Calculated properties

According to rev-vdW-DF2, the reaction B2* → 2 B* on Al-terminated Al3Ta(110) has a B-B distance in the transition state (breaking bond) of 2.84 Å, a magnitude of the transition state's imaginary frequency (rigid slab) of 129 cm-1, a net Bader charge on the adsorbate in the transition state of -3.69 e and a zero-point correction to the forward barrier of -0.06 eV.
According to HSE06 on r²SCAN geometries, an O atom (bonded to 2 Ga and 1 Zn; 2.86 Å from the defect) at interstitial H (charge -1; as H on metal; nearest metals Ga at 1.6 Å, Ga at 2.4 Å, In at 2.4 Å, Zn at 2.5 Å and Zn at 3.2 Å) in amorphous In-Ga-Zn oxide (In:Ga:Zn = 1:1:2) (remark: such values missed their lab check; a learned potential made the glass; usually not the lowest form at this charge) has a quadrupole coupling C_Q of ¹⁷O of 4.29 MHz.